Crystal  Symmetry  Functional  Electrons per atom (filled shells, F 2p)  Band centre from the valence band top (filled shells, F 2p) [eV]
FeRbCsF6  I-4m2, tetragonal  r2SCAN+U  5.6  -2.60